Task: estimate the GGA-PBEsol result for RuSc6Te2 [No. 189].
Answer: volume 21 Å³/atom

Task: estimate the GGA-PBEsol result for O_{i}^0 in InCuNi4 [No. 216] (calculated in a cell of 24 atoms) (remark: not the ground state; doubtful).
Answer: density of states within about 0.4 eV of the Fermi level 0.951 states/eV per atom

Task: estimate the MS-PBEl result for P_{O} (next to 3 Mg and 1 Zn) in ordered Mg0.5Zn0.5O [No. 26] (site fraction 1/16) (remark: doubtful: it includes the strain energy of another functional's geometry).
Answer: substitution energy 6.6 eV

Q: What does GGA-PBEsol give for As_{S} in a sheet of Sn2HfS2Se4 (site fraction 1/6) (remark: doubtful)?
A: The work function is 5.9 eV.

Q: What does GGA-PBEsol give for v_{P}^0 (site 3 of 4) in Al4CdP4Se [No. 160] (40-atom supercell, referenced to the pure elements)?
A: The formation energy is 4.0 eV.

Q: What does LDA give for a sheet of Pt3HfSe8 [No. 12] (2 layers thick)?
A: The ionization potential is 5.4 eV.

Q: What does LDA give for Ga_{Si} (site 3 of 3) in GeSiCSn [No. 8] (doped with 16.7% gallium)?
A: The density of states within about 0.4 eV of the Fermi level is 0.139 states/eV per atom.

Q: What does PBEsol+DMFT give for In_{Sn} in SnNiSb [No. 166] (doped with 25% indium)?
A: The largest lasting moment of a d shell in the paramagnet is 0.053 μB and the largest instantaneous moment of a d shell is 0.964 μB.

Task: estimate the r²SCAN+D3(BJ) result for Sc_{i}^0 in BiSc2SbTe6 [No. 8] (30-atom supercell, referenced to the pure elements).
Answer: formation energy -1.5 eV

Q: What does rev-vdW-DF2 give for Sc5CN4 [I4/m]?
A: The density of states within about 0.4 eV of the Fermi level is 0.295 states/eV per atom.

Task: estimate the r²SCAN result for Nb2TiVS6O2 [C2/m].
Answer: volume 17 Å³/atom

Q: What does GGA-PBEsol give for a neutral Mg vacancy (11-fold site) in Mg5Sn2 [C2/c] (28-atom cell, Mg-rich)?
A: The formation energy is 0.4 eV.

Task: estimate the MACE-MPA-0 (machine-learned potential) result for Al6Zr5Hf [No. 44] (dopants on nearby sites).
Answer: interaction energy of the pair (negative for attraction) -0.011 eV

Task: estimate the GGA-PBEsol result for the (100) surface of V2Ni3 [Cmcm] (19.0 Å film).
Answer: magnetic moment 0.4 μB/atom

Task: estimate the GGA-PBEsol result for N substituting for O (site 1 of 3) in Mg3MnO4 [Pmmm] (1 in 16) (remark: doubtful).
Answer: net spin moment of the cell 0.003 μB and largest spin moment on one atom 4.243 μB

Q: What does r²SCAN give for Sn substituting for Mo in Ba2YMoO6 [Fm-3m] (1 in 4)?
A: The lattice constant a is 8.421 Å, the mean distance from the doped site to its 6 nearest neighbours is 2.053 Å and the change in volume per atom is 1.049 %.